Calculated properties

Ba(ClO3)2 [Fdd2] was studied in HSE06, where its theoretical smallest valence-to-conduction band separation at the same k-point equals 7.40 eV, its theoretical band gap in the presence of spin-orbit coupling equals 7.28 eV, its ρ_calc equals 3.24 g/cm3 and its signed distance to the hull of all other phases (positive above) equals 178 meV per atom.
MgSeO4 [Cmcm] was studied in HSE06, where its magnetization M equals 0.00 μB/atom.
Within the study of a defect in DD-RSH-CAM (with r2SCAN+rVV10's lattice and size correction), a tellurium-on-aluminum antisite defect (Te_Al) in beta-aluminum telluride is found to have a donor ionisation energy EC − ED calculated with DD-RSH-CAM of 1.84 eV, a DD-RSH-CAM acceptor ionisation energy of the defect, measured from the valence band edge of 1.17 eV and a deepest defect level from the nearest band edge (DD-RSH-CAM) of 1.17 eV.
Within r2SCAN, Cu5LaSn [P63/mmc, #194] is found to have a magnetization M of 0.00 μB/atom.
Within r2SCAN+rVV10, the (11-20) Ta3Te4 surface [P63/m, #176] is found to have a surface formation energy of 0.77 J m⁻².
Within r2SCAN+D4, monoclinic arsenic triselenide is found to have a bulk elastic modulus of 19 GPa. In the lab, As2Se3 (amorphous) shows a bulk modulus of 14.37 GPa (298 K, adiabatic).
Within a fit to the RPA's screening (on r2SCAN's bands), S4Y2Zn [Pnma, #62] is found to have a reciprocal screening length of 1.25 Å⁻¹.
Ca2Cl5Na [Cmcm, #63] was studied in HSE06, where its theoretical E_gap equals 6.63 eV.